DFT results

crystal & case & functional & remark & Zn 1s XPS binding energy shift (initial-state approximation) referenced to the mean of all Zn sites in the defect-free film [eV] & Zn 1s binding energy shift without final-state effects, relative to the same atom in the absence of the defect [eV] \\
\hline
non-crystalline In–Ga–Zn oxide with [In]:[Ga]:[Zn] = 3:1:2 & Zn atom (bonded to 4 O; 3.62 Å from the defect) at interstitial H (charge +1; as a hydroxyl; nearest metals Zn at 2.4 Å, In at 2.5 Å, In at 2.7 Å, Ga at 3.0 Å and In at 3.0 Å) & r2SCAN & not checked against measurements; a learned potential made the glass; without the cell's charged background, about 0.2 eV higher per unit of positive charge; with the core hole its sign may differ & 0.25 & -0.01 \\
a-InGaZnO4 at a low density of 4.75 g/cm³ & Zn atom (bonded to 4 O; 3.79 Å from the defect) at interstitial H (charge -1; as a hydroxyl; nearest metals Zn at 2.5 Å, Zn at 2.5 Å, Zn at 3.2 Å, Ga at 3.6 Å and In at 3.6 Å) & r2SCAN & not checked against measurements; a learned potential made the glass; metals trap two of the electrons, and in HSE06 such forms are almost never as stable as charge +1; without the cell's charged background, about 0.2 eV higher per unit of positive charge; with the core hole its sign may differ & 0.52 & -0.01 \\
non-crystalline In–Ga–Zn oxide with [In]:[Ga]:[Zn] = 3:1:1 & Zn atom (bonded to 5 O; 2.06 Å from the defect) at an O vacancy holding one H (charge -1; as H on metal; the missing O was bonded to 2 In and 2 Zn; nearest metals Ga at 1.6 Å, In at 1.6 Å, Zn at 2.1 Å, Ga at 3.2 Å and Zn at 3.4 Å) & r2SCAN & not checked against measurements; a learned potential made the glass; it may ionize in a larger cell; metals trap two of the electrons, and in HSE06 such forms are almost never as stable as charge +1; without the cell's charged background, about 0.2 eV higher per unit of positive charge; with the core hole its sign may differ & -0.18 & -0.32 \\
non-crystalline In–Ga–Zn oxide with [In]:[Ga]:[Zn] = 1:3:6 & Zn atom (neighbours O at 1.97, 2.04 and 2.12 Å; H at 1.58 Å; nearest metal Zn at 2.78 Å; 1.58 Å from the defect) at an O vacancy holding two H (charge 0; as two H on metals; the missing O was bonded to 1 Ga and 3 Zn; nearest metals Ga at 1.9 Å, Zn at 2.0 Å, Zn at 2.0 Å, Zn at 2.3 Å and Ga at 3.4 Å) & r2SCAN & not checked against measurements; a learned potential made the glass; with the core hole its sign may differ & 1.18 & 0.48 \\
amorphous In-Zn oxide (In:Zn = 1:3) & Zn atom (bonded to 5 O; 2.89 Å from the defect) at interstitial H (charge -1; as a hydroxyl; nearest metals Zn at 2.3 Å, Zn at 2.4 Å, Zn at 2.5 Å, Zn at 2.7 Å and Zn at 2.9 Å) & r2SCAN & not checked against measurements; a learned potential made the glass; it may ionize in a larger cell; metals trap two of the electrons, and in HSE06 such forms are almost never as stable as charge +1; includes a lasting rearrangement of the glass; without the cell's charged background, about 0.2 eV higher per unit of positive charge; with the core hole its sign may differ & -0.14 & 0.07 \\
amorphous In-Zn oxide (In:Zn = 1:1) & Zn atom (bonded to 4 O; 2.45 Å from the defect) at an O vacancy (charge 0; the missing O was bonded to 1 In and 3 Zn; nearest metals In at 1.5 Å, Zn at 1.7 Å, Zn at 2.4 Å, Zn at 2.4 Å and In at 3.4 Å) & r2SCAN & not checked against measurements; a learned potential made the glass; with the core hole its sign may differ & 0.26 & 0.51 \\
amorphous In-Ga-Zn oxide (In:Ga:Zn = 5:1:6) & Zn atom (bonded to 5 O; to 4 O without the defect; 3.80 Å from the defect) at an O vacancy holding one H (charge -1; as H on metal; the missing O was bonded to 2 In and 2 Zn; nearest metals In at 1.6 Å, In at 1.9 Å, In at 2.5 Å, Zn at 2.5 Å and Zn at 2.8 Å) & r2SCAN & not checked against measurements; a learned potential made the glass; it may ionize in a larger cell; metals trap two of the electrons, and in HSE06 such forms are almost never as stable as charge +1; includes a lasting rearrangement of the glass; without the cell's charged background, about 0.2 eV higher per unit of positive charge; with the core hole its sign may differ & -0.21 & -0.13 \\
non-crystalline In–Ga–Zn oxide with [In]:[Ga]:[Zn] = 1:1:2 & Zn atom (bonded to 4 O; 3.88 Å from the defect) at an O vacancy holding two H (charge +2; as one H on metal and a hydroxyl; the missing O was bonded to 2 In and 2 Zn; nearest metals Zn at 1.8 Å, In at 2.1 Å, In at 2.4 Å, Zn at 3.0 Å and Ga at 3.4 Å) & r2SCAN & not checked against measurements; a learned potential made the glass; without the cell's charged background, about 0.2 eV higher per unit of positive charge; with the core hole its sign may differ & 0.40 & 0.04 \\
amorphous In-Zn oxide (In:Zn = 1:5) & Zn atom (bonded to 4 O; 3.02 Å from the defect) at an O vacancy (charge 0; the missing O was bonded to 4 Zn; nearest metals Zn at 1.7 Å, Zn at 1.9 Å, Zn at 2.1 Å, Zn at 2.8 Å and Zn at 2.9 Å) & r2SCAN & not checked against measurements; a learned potential made the glass; it may ionize in a larger cell; with the core hole its sign may differ & -0.18 & 0.15 \\
amorphous GaZnO_x (Ga/Zn = 1/1) & Zn atom (with a share of the trapped electrons; neighbours O at 1.95, 2.06 and 2.08 Å; nearest metal Zn at 2.41 Å; 2.5 Å from the defect) at interstitial H (charge -1; as a hydroxyl; nearest metals Ga at 2.5 Å, Ga at 2.5 Å, Zn at 2.5 Å, Zn at 2.6 Å and Zn at 2.8 Å) & r2SCAN & not checked against measurements; a learned potential made the glass; metals trap two of the electrons, and in HSE06 such forms are almost never as stable as charge +1; without the cell's charged background, about 0.2 eV higher per unit of positive charge; with the core hole its sign may differ & 0.08 & 0.05 \\
amorphous In-Ga-Zn oxide (In:Ga:Zn = 1:3:2) & Zn atom (bonded to 4 O; 2.73 Å from the defect) at interstitial H (charge -1; as a hydroxyl; nearest metals Ga at 2.4 Å, Zn at 2.5 Å, Zn at 2.5 Å, Zn at 2.7 Å and Ga at 2.7 Å) & r2SCAN & not checked against measurements; a learned potential made the glass; metals trap two of the electrons, and in HSE06 such forms are almost never as stable as charge +1; includes a lasting rearrangement of the glass; without the cell's charged background, about 0.2 eV higher per unit of positive charge; with the core hole its sign may differ & 0.34 & 0.54 \\
non-crystalline In–Ga–Zn oxide with [In]:[Ga]:[Zn] = 1:1:4 & Zn atom (bonded to 4 O; 3.87 Å from the defect) at interstitial H (charge -1; as a hydroxyl; nearest metals Zn at 2.2 Å, Zn at 2.7 Å, In at 2.7 Å, Zn at 2.7 Å and Zn at 2.8 Å) & r2SCAN & not checked against measurements; a learned potential made the glass; it may ionize in a larger cell; metals trap two of the electrons, and in HSE06 such forms are almost never as stable as charge +1; without the cell's charged background, about 0.2 eV higher per unit of positive charge; with the core hole its sign may differ & -0.04 & 0.03 \\
non-crystalline In–Ga–Zn oxide with [In]:[Ga]:[Zn] = 4:2:3 & Zn atom (bonded to 5 O; to 4 O without the defect; 3.63 Å from the defect) at interstitial H (charge -1; as a hydroxyl; nearest metals Ga at 2.2 Å, Zn at 2.2 Å, Ga at 2.5 Å, Zn at 2.6 Å and In at 3.1 Å) & r2SCAN & not checked against measurements; a learned potential made the glass; metals trap two of the electrons, and in HSE06 such forms are almost never as stable as charge +1; includes a lasting rearrangement of the glass; without the cell's charged background, about 0.2 eV higher per unit of positive charge; with the core hole its sign may differ & -0.13 & -0.15 \\
amorphous GaZnO_x (Ga/Zn = 2/1) & Zn atom (bonded to 4 O; 3.85 Å from the defect) at an O vacancy holding one H (charge -1; as H on metal; the missing O was bonded to 2 Ga and 2 Zn; nearest metals Ga at 1.1 Å, Ga at 1.7 Å, Zn at 2.5 Å, Ga at 3.2 Å and Zn at 3.4 Å) & r2SCAN & not checked against measurements; a learned potential made the glass; metals trap two of the electrons, and in HSE06 such forms are almost never as stable as charge +1; includes a lasting rearrangement of the glass; without the cell's charged background, about 0.2 eV higher per unit of positive charge; with the core hole its sign may differ & 0.01 & 0.10 \\
non-crystalline In–Ga–Zn oxide with [In]:[Ga]:[Zn] = 2:2:1 & Zn atom (bonded to 4 O; to 5 O without the defect; 2.71 Å from the defect) at interstitial H (charge -1; as a hydroxyl; nearest metals Ga at 2.4 Å, In at 2.4 Å, Zn at 2.5 Å, Zn at 2.7 Å and In at 3.1 Å) & r2SCAN & not checked against measurements; a learned potential made the glass; metals trap two of the electrons, and in HSE06 such forms are almost never as stable as charge +1; includes a lasting rearrangement of the glass; without the cell's charged background, about 0.2 eV higher per unit of positive charge; with the core hole its sign may differ & -0.18 & -0.23 \\
amorphous InZnO_x (In/Zn = 1/2) & Zn atom (bonded to 4 O; 2.51 Å from the defect) at interstitial H (charge +1; as a hydroxyl; nearest metals Zn at 2.5 Å, Zn at 2.6 Å, In at 2.6 Å, In at 2.6 Å and Zn at 2.8 Å) & r2SCAN & not checked against measurements; a learned potential made the glass; without the cell's charged background, about 0.2 eV higher per unit of positive charge; with the core hole its sign may differ & 0.18 & 0.01 \\